{"compound": "polar orthorhombic (Pca21) Hf0.5Zr0.5O2 with Ga on 6.25% of the cation sites and compensating vacancies on 1.56% of the O sites", "system": "(001) film at -2% biaxial strain, one quasi-random Hf15Zr15Ga2O63 cell, uniform polarization reversal with the polar and spacer layers swapping roles", "method": "HSE06 on r2SCAN+rVV10 geometries", "remark": "not checked against measurements", "polarisation switching barrier [meV per formula unit]": 47.0}
{"compound": "Pca21-phase HfO2 with Ce on 6.25% of cation sites, the Ce dopants taking adjacent cation planes normal to the polar phase's c axis in succession", "system": "stress-free, Hf30Ce2O64 cell, uniform polarization reversal with oxygen crossing the cation planes, through Pbcm", "method": "r2SCAN+rVV10", "remark": "not checked against measurements", "polarisation switching barrier [meV per formula unit]": 161.7, "energy offset of the reversed-polarization state from the starting state, without dopant migration [meV per formula unit]": 0.0, "P_s = ΔP/2 along the c axis [μC/cm2]": 69.2}
{"compound": "wurtzite GaN with 58.3% Sc on the cation sublattice", "system": "stress-free, one quasi-random Sc28Ga20N48 cell, lowest unconstrained path found for polarization reversal in 48 formula units", "method": "HSE06 on r2SCAN+rVV10 geometries", "remark": "not checked against measurements", "polarisation switching barrier [meV per formula unit]": 26.5}
{"compound": "Pca2₁ HfO2 with In on 6.25% and Ta on 6.25% of the cation sites", "system": "stress-free, one quasi-random Hf28In2Ta2O64 cell, lowest unconstrained path found for polarization reversal in 32 formula units", "method": "HSE06 on r2SCAN+rVV10 geometries", "remark": "not checked against measurements", "polarisation switching barrier [meV per formula unit]": 67.7}
{"compound": "polar orthorhombic (Pca21) Hf0.5Zr0.5O2 with Mn on 6.25% of the cation sites and compensating vacancies on 3.12% of the O sites", "system": "stress-free, one quasi-random Hf15Zr15Mn2O62 cell, uniform polarization reversal with the polar and spacer layers swapping roles", "method": "LDA", "remark": "not checked against measurements", "polarisation switching barrier [meV per formula unit]": 57.6, "energy offset of the reversed-polarization state from the starting state, without dopant migration [meV per formula unit]": 41.5, "P_s = ΔP/2 along the c axis [μC/cm2]": 50.7}
{"compound": "wurtzite AlN with 8.33% Lu on the cation sublattice", "system": "(0001) film at -3% biaxial strain, one quasi-random Al44Lu4N48 cell, lowest unconstrained path found for polarization reversal in 48 formula units", "method": "LDA", "remark": "not checked against measurements", "polarisation switching barrier [meV per formula unit]": 87.3}
{"compound": "wurtzite GaN alloyed with Zn and Zr at 16.7% and 16.7% of the cation sites, respectively", "system": "stress-free, one quasi-random Ga32Zn8Zr8N48 cell, uniform polarization reversal through the layered hexagonal structure", "method": "r²SCAN", "remark": "not checked against measurements", "polarisation switching barrier [meV per formula unit]": 286.5, "energy offset of the reversed-polarization state from the starting state, without dopant migration [meV per formula unit]": -3.8, "P_s = ΔP/2 along the c axis [μC/cm2]": 121.0}
{"compound": "Y-doped polar orthorhombic (Pca2_1) HfO2 with Y on 6.25% of cation sites, compensating vacancies on 1.56% and uncompensated vacancies on 1.56% of the O sites", "system": "stress-free, one quasi-random Hf30Y2O62 cell, uniform polarization reversal through the tetragonal structure", "method": "LDA", "remark": "not checked against measurements", "polarisation switching barrier [meV per formula unit]": 65.7, "energy offset of the reversed-polarization state from the starting state, without dopant migration [meV per formula unit]": 25.0, "P_s = ΔP/2 along the c axis [μC/cm2]": 52.0}